First-principles data

| compound | space group | case | theory | result | lab value |
|---|---|---|---|---|---|
| zincblende aluminum phosphide | F-43m | biaxially strained by +1.5% in the (001) plane | GGA-PBE | density 2.272 g cm⁻³; mean nearest-neighbor separation 2.397 Å; smallest first-neighbour distance of aluminum 2.397 Å; distance from Al to its farthest first-shell neighbor 2.397 Å; relative change in the (001) interplanar spacing -1.483 % | unstrained AlP (zincblende, F-43m): density 2.424 g/cm³ (calculated from unit cell) |
| Cu3Mg2CdAs4 | P-42m | on the lattice of Cu3Mg2CdP4 | LDA+SOC | density of electronic states g(E) within roughly 0.2 eV on either side of the Fermi level 0.409 states/eV per atom | - |
| CuPt-ordered Ga0.5Al0.5As | - | at 1.5 gigapascals | HSE06@PBE | calculated Eg 1.53 eV | - |
| Zr4CAs4 | I4/mmm | -3.6% biaxial strain in the (001) plane | GGA-PBEsol | relative change in the (001) interplanar spacing 4.726 % | - |
| cubic TaNiSi | F-43m | - | GGA-PBEsol | density of electronic states g(E) within roughly 0.2 eV on either side of the Fermi level 0.715 states/eV per atom; Fermi-surface average of vF 3.878 10⁵ m/s | - |
| cubic CuAlCr4S8 | F-43m | biaxially strained by +1.5% in the (001) plane | PBE0 | calculated Eg 2.24 eV | - |
| GeSiO4 | Cmmm | +3% biaxial strain in the (001) plane, other dimensions held | GGA-PBEsol | energy difference ΔE with respect to the unstrained lattice 22.23 meV/atom; average in-plane stress (σxx + σyy)/2 (tensile > 0) 13.00 GPa | - |
| monoclinic ordered RuGe0.25Si0.75 | Pm | lattice fixed to that of Pt4GeSi3 | RPBE | calculated Eg 0.00 eV | - |
| tetragonal Nb2CN | P4/mmm | - | r²SCAN | volume 11.0 Å^3/atom | - |
| monoclinic NbAsP | Cm | [010] axis strained uniaxially by -2.25% | GGA-PBEsol | distance from As to its farthest first-shell neighbor 3.337 Å; ⟨ε⊥⟩ 0.487 % | - |
| rock-salt AgCl | Fm-3m | - | PBEsol+D3(BJ) | CBM effective mass 0.25 m0 | electron mass 0.431 m_e (polaron mass, low temperature, cyclotron resonance) |
| tetragonal Hf2RuNi | P4/mmm | biaxially strained by +1% in the (001) plane | GGA-PBE | density of electronic states g(E) within roughly 0.2 eV on either side of the Fermi level 0.698 states/eV per atom; average in-plane stress (σxx + σyy)/2 (tensile > 0) 2.666 GPa | - |